| crystal | case | theory | remark | result |
|---|---|---|---|---|
| non-crystalline In–Ga–Zn oxide with [In]:[Ga]:[Zn] = 2:1:3 | O atom (bonded to 2 Ga and 1 Zn; 3.14 Å from the defect) at interstitial H (charge +1; as a hydroxyl; nearest metals Zn at 2.3 Å, In at 2.3 Å, Zn at 2.4 Å, Ga at 2.7 Å and Zn at 3.0 Å) | DFT (r2SCAN) | such values missed their lab check; a learned potential made the glass | electric quadrupole coupling constant C_Q of the O-17 nucleus 4.54 MHz; quadrupole asymmetry parameter η 0.28 |
| the gas-phase dissociation Al(vinyl)2⁺ → Al(vinyl) + C2H3⁺ | - | ωB97M-V//ωB97X-D3(BJ) | not checked against measurements | dissociation energy at 0 K 4.44 eV |
| Cu at the (11$\bar{2}$3)[1$\bar{1}$00] symmetric tilt grain boundary of hcp Ru | one solute atom per 0.83 nm² | DFT (r2SCAN) | only its sign was checked against measurements; the host has moments that may be an artifact | Rice-Wang change in work of separation per solute atom, solute left in its as-cleaved position (negative if embrittling) -0.79 eV; areal change in separation energy caused by the solute, with no solute rearrangement to other sites on the fracture surface -0.15 J/m2 |
| SiO$_{2}$(101) surface (α-cristobalite) bearing 4.9 OH/nm² as single silanols | reaction O-Sn(NMe2)3* + O3 → O-Sn(NMe2)2(NMeCH2-OOOH)* (oxidant's insertion; following O-H* + Sn(NMe2)4 → O-Sn(NMe2)3* + HNMe2; the grafted Sn is bonded to one O of the surface), 1.63 nm² cell | r2SCAN+rVV10 | an electron probably moves on adsorption; the surface has already gained unpaired spins | difference in zero-point energy between the transition state and the adsorbed state -0.14 eV; zero-point vibrational contribution to ΔE$_{ads}$ in the pre-reaction state 0.05 eV |
| decomposition step of surface-bound cyclic CH$_{2}$CH$_{2}$CH$_{2}$CH$_{2}$CH to cyclic CH$_{2}$CH$_{2}$CH$_{2}$CHCH plus adsorbed H on Mo(321) | - | optB88-vdW//rev-vdW-DF2 | the same calculation in rev-vdW-DF2 missed its lab check | activation barrier relative to the adsorbed reactant 0.18 eV |
| CH$_{3}$-terminated Si(111) (one CH$_{3}$ per surface Si atom) | F atom (bonded to Si of the surface) of reacted BF3 (split into CH3BF2 (with CH3 from the slab, with no bond to the surface) and F (on Si)), coverage 0.87 per nm² | r2SCAN+rVV10 | other products may be lower | adsorbate–surface F–Si bond length 1.65 Å; height along the surface normal, measured from the adsorbate-free slab's topmost heavy atom -0.3 Å |
| non-crystalline InGaZnO$_{4}$ formed by cooling at 3 kelvin per picosecond | defect-free | DFT (r2SCAN) | such values missed their lab check; a learned potential made the glass | mean size of the quadrupole coupling C_Q of ⁶⁷Zn (highest of 7 quenched samples) 24.0 MHz; scatter (1σ) of the mean size of the quadrupole coupling C_Q of ⁶⁷Zn (over 7 quenched samples) 1.2 MHz; mean size of the quadrupole coupling C_Q of ⁷¹Ga (mean over 7 quenched samples) 15.9 MHz; mean size of the quadrupole coupling C_Q of ⁷¹Ga (lowest of 7 quenched samples) 14.6 MHz; mean size of the quadrupole coupling C_Q of ⁷¹Ga (highest of 7 quenched samples) 17.6 MHz; scatter (1σ) of the mean size of the quadrupole coupling C_Q of ⁷¹Ga (over 7 quenched samples) 1.0 MHz |
| Cl transfer from adsorbed Al(CH$_{3}$CH(CH$_{2}$)CH$_{3}$)Cl to the Al-terminated γ-TiAl(110) surface leaving adsorbed Al(CH$_{3}$CH(CH$_{2}$)CH$_{3}$) | - | harmonic transition-state theory on rev-vdW-DF2 | this method missed its lab check on barriers | log10 of the forward rate constant in s⁻¹ at 200 °C 10.7; log10 of the forward rate constant in s⁻¹ at 300 °C 11.0; log10 of the forward rate constant in s⁻¹ at 400 °C 11.2; log10 k$_{b}$ (s⁻¹ per site, unit coverages) at 300 °C 12.1 |